Simulation summary

DFT-r2SCAN predicts that a Zn atom (bonded to 4 O; 3.68 Å from the defect) at interstitial H (charge -1; as H on metal; nearest metals Zn at 1.7 Å, Zn at 1.7 Å, Zn at 2.6 Å, Zn at 2.8 Å and Zn at 3.3 Å) in amorphous InGaZnO4 (remark: such values missed their lab check; a learned potential made the glass; usually not the lowest form at this charge; includes a lasting rearrangement of the glass) has a ⁶⁷Zn quadrupolar coupling constant C_Q of -19.9 MHz and an asymmetry parameter of the nuclear quadrupole interaction of 0.41.
LAK on r2SCAN geometries gives a Zn atom (bonded to 4 O at 1.92 to 2.08 Å) (the lower in coupling of 2 such) in amorphous In-Ga-Zn-O (In:Ga:Zn = 5:1:6) (defect-free, quenched sample 3) (remark: such values missed their lab check; a learned potential made the glass) a ⁶⁷Zn quadrupolar coupling constant C_Q of 17.6 MHz.
HSE06 on r2SCAN geometries predicts that a Zn atom (bonded to 5 O; 2.99 Å from the defect) at interstitial H (charge -1; as H on metal; nearest metals Zn at 1.6 Å, Zn at 1.9 Å, Zn at 2.1 Å, Zn at 2.3 Å and Zn at 3.0 Å) in amorphous In-Ga-Zn-O (In:Ga:Zn = 2:1:3) (remark: such values missed their lab check; a learned potential made the glass; usually not the lowest form at this charge) has a ⁶⁷Zn quadrupolar coupling constant C_Q of -17.6 MHz.
HSE06 on r2SCAN geometries predicts that a Zn atom (bonded to 4 O; 2.29 Å from the defect) at an O vacancy (charge +2; the missing O was bonded to 1 Ga and 3 Zn; nearest metals Ga at 2.1 Å, Zn at 2.2 Å, Zn at 2.3 Å, Zn at 2.7 Å and Zn at 3.2 Å) in amorphous In-Ga-Zn-O (In:Ga:Zn = 2:1:2) (remark: such values missed their lab check; a learned potential made the glass; includes a lasting rearrangement of the glass) has a ⁶⁷Zn quadrupolar coupling constant C_Q of 15.9 MHz.
LAK on r2SCAN geometries gives a Zn atom (bonded to 4 O; 3.17 Å from the defect) at an O vacancy (charge 0; the missing O was bonded to 1 Ga and 2 Zn; nearest metals Ga at 1.5 Å, Zn at 1.6 Å, Zn at 1.7 Å, Zn at 3.2 Å and Ga at 3.3 Å) in amorphous In-Ga-Zn-O (In:Ga:Zn = 1:1:2) (remark: such values missed their lab check; a learned potential made the glass) a ⁶⁷Zn quadrupolar coupling constant C_Q of -24.5 MHz.
HSE06 on r2SCAN geometries gives a Zn atom (bonded to 4 O; 3.34 Å from the defect) at an O vacancy holding one H (charge +1; as H on metal; the missing O was bonded to 1 In, 2 Ga and 1 Zn; nearest metals Ga at 1.8 Å, Zn at 1.9 Å, In at 2.6 Å, Ga at 2.9 Å and Ga at 3.3 Å) in amorphous In-Ga-Zn-O (In:Ga:Zn = 1:3:6) (remark: such values missed their lab check; a learned potential made the glass; includes a lasting rearrangement of the glass) a ⁶⁷Zn quadrupolar coupling constant C_Q of 35.7 MHz.
HSE06 on r2SCAN geometries predicts that a Zn atom (bonded to 4 O; 2.11 Å from the defect) at an O vacancy holding one H (charge -1; as H on metal; the missing O was bonded to 2 Ga and 2 Zn; nearest metals Ga at 1.3 Å, Zn at 1.8 Å, Zn at 2.1 Å, Zn at 3.2 Å and Zn at 3.4 Å) in amorphous Ga-Zn-O with Ga:Zn = 1:1 (remark: such values missed their lab check; a learned potential made the glass; metals trap two of the electrons, and in HSE06 such forms are almost never as stable as charge +1) has a ⁶⁷Zn quadrupolar coupling constant C_Q of -17.0 MHz.
r2SCAN with semicore states predicts that a Zn atom (bonded to 4 O at 1.89 to 1.98 Å) in amorphous In-Zn-O with In:Zn = 1:5 (defect-free, quenched sample 1) (remark: such values missed their lab check; a learned potential made the glass) has a ⁶⁷Zn quadrupolar coupling constant C_Q of -13.7 MHz.
DFT-r2SCAN predicts that a Zn atom (bonded to 5 O; 2.48 Å from the defect) at interstitial H (charge -1; as a hydroxyl; nearest metals Zn at 2.5 Å, Zn at 2.6 Å, Ga at 2.7 Å, In at 2.8 Å and Ga at 3.0 Å) in amorphous In-Ga-Zn-O (In:Ga:Zn = 2:1:1) (remark: such values missed their lab check; a learned potential made the glass; the structure isn't a minimum in HSE06; metals trap two of the electrons, and in HSE06 such forms are almost never as stable as charge +1; includes a lasting rearrangement of the glass) has a ⁶⁷Zn quadrupolar coupling constant C_Q of -25.1 MHz and an asymmetry parameter of the nuclear quadrupole interaction of 0.67.
LAK on r2SCAN geometries predicts that a Zn atom (neighbours O at 1.96, 2.04 and 2.04 Å; H at 1.75 Å; nearest metal In at 3.01 Å; 1.75 Å from the defect) at an O vacancy holding two H (charge 0; as two H on metals; the missing O was bonded to 2 In, 1 Ga and 1 Zn; nearest metals Ga at 2.0 Å, In at 2.4 Å, Zn at 2.4 Å, In at 2.5 Å and In at 3.2 Å) in amorphous In-Ga-Zn oxide (In:Ga:Zn = 4:1:1) (remark: such values missed their lab check; a learned potential made the glass) has a ⁶⁷Zn quadrupolar coupling constant C_Q of -16.6 MHz and an asymmetry parameter of the nuclear quadrupole interaction of 0.70.
LAK on r2SCAN geometries predicts that a Zn atom (neighbours O at 1.93, 1.95, 1.97 and 2.16 Å; nearest metal Zn at 2.98 Å; 2.23 Å from the defect) at interstitial H (charge +1; as a hydroxyl; nearest metals Zn at 2.2 Å, Zn at 2.3 Å, In at 2.7 Å, In at 2.8 Å and Zn at 2.9 Å) in amorphous In-Zn-O with In:Zn = 1:3 (remark: such values missed their lab check; a learned potential made the glass) has a ⁶⁷Zn quadrupolar coupling constant C_Q of 24.8 MHz and an asymmetry parameter of the nuclear quadrupole interaction of 0.53.
DFT-r2SCAN gives a Zn atom (bonded to 4 O; to 5 O without the defect; 2.48 Å from the defect) at an O vacancy (charge +2; the missing O was bonded to 1 In and 3 Zn; nearest metals In at 1.6 Å, Zn at 2.5 Å, Zn at 2.5 Å, Zn at 2.7 Å and Ga at 3.0 Å) in amorphous In-Ga-Zn oxide (In:Ga:Zn = 1:1:4) (remark: such values missed their lab check; a learned potential made the glass) a ⁶⁷Zn quadrupolar coupling constant C_Q of 39.9 MHz and an asymmetry parameter of the nuclear quadrupole interaction of 0.32.
DFT-r2SCAN gives a Zn atom (bonded to 4 O; 3.20 Å from the defect) at an O vacancy holding one H (charge +1; as H on metal; the missing O was bonded to 2 In and 1 Zn; nearest metals In at 2.1 Å, In at 2.1 Å, Zn at 2.2 Å, In at 3.2 Å and Zn at 3.2 Å) in amorphous In-Ga-Zn-O (In:Ga:Zn = 5:1:3) (remark: such values missed their lab check; a learned potential made the glass) a ⁶⁷Zn quadrupolar coupling constant C_Q of -16.3 MHz and an asymmetry parameter of the nuclear quadrupole interaction of 0.70.
HSE06 on r2SCAN geometries predicts that a Zn atom (bonded to 4 O; 3.62 Å from the defect) at interstitial H (charge +1; as a hydroxyl; nearest metals Zn at 2.4 Å, In at 2.7 Å, In at 2.7 Å, In at 2.7 Å and Ga at 3.4 Å) in amorphous In-Ga-Zn-O (In:Ga:Zn = 3:1:2) (remark: such values missed their lab check; a learned potential made the glass) has a ⁶⁷Zn quadrupolar coupling constant C_Q of 20.2 MHz.
DFT-r2SCAN predicts that a Zn atom (bonded to 4 O; 2.27 Å from the defect) at an O vacancy (charge +2; the missing O was bonded to 2 Ga and 2 Zn; nearest metals Ga at 1.8 Å, Zn at 2.3 Å, Zn at 2.6 Å, Ga at 2.6 Å and Zn at 3.0 Å) in amorphous Ga-Zn oxide (Ga:Zn = 2:1) (remark: such values missed their lab check; a learned potential made the glass; includes a lasting rearrangement of the glass) has a ⁶⁷Zn quadrupolar coupling constant C_Q of 35.3 MHz and an asymmetry parameter of the nuclear quadrupole interaction of 0.63.
DFT-r2SCAN gives a Zn atom (bonded to 4 O; 3.89 Å from the defect) at an O vacancy (charge 0; the missing O was bonded to 3 In and 1 Zn; nearest metals In at 1.8 Å, Zn at 1.8 Å, In at 2.5 Å, In at 3.1 Å and Zn at 3.6 Å) in amorphous In-Ga-Zn-O (In:Ga:Zn = 4:2:3) (remark: such values missed their lab check; a learned potential made the glass) a ⁶⁷Zn quadrupolar coupling constant C_Q of 33.5 MHz and an asymmetry parameter of the nuclear quadrupole interaction of 0.55.